DFT results

When a neutral vacancy on the tellurium sublattice (next to 2 Pb and 4 Sn) in Pb₄Sn₃Te₇ (P1̄) (28-atom supercell, elemental reference states) is calculated with HSE06 (remark: doubtful: it includes the strain energy of another functional's geometry), the formation energy is 2.27 eV.
When Ag₅CuNiZn (Pmmm) is calculated with r2SCAN, the mean nearest-neighbour (NN) distance of silver for a coordination number of 12 is 2.791 angstrom.
When the (112̄0) AgBa₂LiP₂ surface (P6̄m2) (t_film = 6.7 Å) is calculated with N12, the electron affinity is 1.99 eV.
When neutral antisite aluminum on the antimony sublattice in AlFr₂Sb₂ (C2/c) (30-atom supercell, elemental reference states) is calculated with HSE06 (remark: doubtful: it includes the strain energy of another functional's geometry), the formation energy is 0.27 eV.
We ran HSE06 on a neutral vacancy on the arsenic sublattice (site 1 of 4) in As₂In₃P (P3m1) (48-atom supercell) (remark: doubtful) and found that its total magnetic moment per cell is 0.500 μB and its largest on-site spin moment is 0.056 μB.
We ran PET-OMat-S (machine-learned potential) on the (010) Cs₂S₄SrZn₂ surface (C2/m) (t_film = 8.1 Å) and found that its specific surface energy is 0.40 J m⁻².
When Cd₇HgSe₇Te (P3m1) is calculated with MACE-MPA-0 (machine-learned potential), the bulk modulus B is 38 GPa.
When Al substituting for Pt (site 2 of 2) in RhPt4Cu7 (P-3m1) (6.25% Al) is calculated with PBEsol, the N(E) within ~0.4 eV of EF is 0.545 states/eV per atom.
When BaMnP₂S₈ (P3̄) is calculated with HSEsol, the magnetic moment per atom is 0.25 Bohr magnetons per atom.
We ran MACE-MPA-0 (machine-learned potential) on C substituting for N in SrTaNO2 (I4cm) (1 in 8) and found that its ΔE_sub is 3.00 eV.
We ran r2SCAN+D3(BJ)-ATM on a neutral vacancy on the aluminum sublattice (next to 6 Al and 6 Cu) in Al₂Cu₃Pt₂ (R3m) (28-atom supercell, elemental reference states) (remark: doubtful: it includes the strain energy of another functional's geometry) and found that its formation energy is 1.47 eV.
When AlNi₄ (Imma) is calculated with PBEsol, the average volume per atom is 10.9 Å^3/atom.
When a neutral vacancy on the carbon sublattice (next to 3 Hf and 3 Ta) in C₈Hf₃NbTa₄ (P2/m) (32-atom supercell, elemental reference states) is calculated with BEEF-vdW (remark: doubtful: it includes the strain energy of another functional's geometry), the formation energy is 1.23 eV.
We ran HSE06 on ordered InP₀.₅Sb₀.₅ (Cm) and found that its average volume per atom is 30.0 Å^3/atom.
When lutetium incorporated on the iridium sublattice in IrSn (P3̄m1) (1 out of 18) is calculated with optPBE-vdW, the N(E) within ~0.4 eV of EF is 0.441 states/eV per atom.
When Ir2AuSi2 (I4/mmm) is calculated with PBEsol, the formation energy is -0.49 eV atom⁻¹.